We ran r²SCAN on HfAu4Zn3 (P4/mmm) and found that its shear modulus is 25.5 GPa, its Young's modulus is 72.0 GPa, its Poisson ratio is 0.41, its density is 14.5 g/cm³, its hydrostatic bulk modulus is 136 GPa and its universal anisotropy index is 4.2. We ran r²SCAN on SiO2 (silicon(IV) oxide) (C2221, orthorhombic) and found that its shear modulus is 28.4 GPa, its Young's modulus is 58.2 GPa, its Poisson ratio is 0.02, its density is 2.23 g/cm³, its hydrostatic bulk modulus is 18.5 GPa and its universal anisotropy index is 1.1. In experiments on it, the density is 2.26 g/cm³ (α-tridymite, natural mineral). In experiments on SiO2 (amorphous), the Young's modulus is 70 GPa (293 K) and the Poisson's ratio is 0.17 (glass). In experiments on SiO2 (amorphous, fused silica), the bulk modulus is 36.9 GPa (Corning 7940). In experiments on SiO2 (amorphous, vitreous), the shear modulus is 31 GPa (298 K). We ran r²SCAN on PuGa3 (R-3m) and found that its shear modulus is 45.4 GPa, its Young's modulus is 113 GPa, its Poisson ratio is 0.25, its density is 9.69 g/cm³, its hydrostatic bulk modulus is 74.8 GPa and its universal anisotropy index is 0.18. Experiment gives PuGa3 (Ni3Sn type, P63/mmc) a density of 9.48 g/cm³ (X-ray). When ZnInGaTe2S2 (C2) is calculated with r²SCAN+rVV10, the shear modulus is 21.7 GPa, the Young's modulus is 55.1 GPa, the Poisson ratio is 0.27, the density is 4.98 g/cm³, the hydrostatic bulk modulus is 40.0 GPa and the universal anisotropy index is 1.1. When Pd4CuGaAs (P4/mmm) is calculated with r²SCAN, the shear modulus is 40.4 GPa, the Young's modulus is 112 GPa, the Poisson ratio is 0.38, the density is 10 g/cm³, the hydrostatic bulk modulus is 159 GPa and the universal anisotropy index is 1.4. When Hf3Au2Al (Fd-3m, cubic) is calculated with r²SCAN, the shear modulus is 51.3 GPa, the Young's modulus is 137 GPa, the Poisson ratio is 0.34, the density is 13.9 g/cm³, the hydrostatic bulk modulus is 143 GPa and the universal anisotropy index is 0.13. When natisite-type lithium titanosilicate is calculated with r²SCAN, the shear modulus is 68.6 GPa, the Young's modulus is 171 GPa, the Poisson ratio is 0.25, the density is 3.11 g/cm³, the hydrostatic bulk modulus is 106 GPa and the universal anisotropy index is 0.83. We ran r²SCAN+U on Ni2CrV3(PO4)6 (P1, triclinic) and found that its shear modulus is 60.7 GPa, its Young's modulus is 161 GPa, its Poisson ratio is 0.32, its density is 3.50 g/cm³, its hydrostatic bulk modulus is 151 GPa and its universal anisotropy index is 0.30.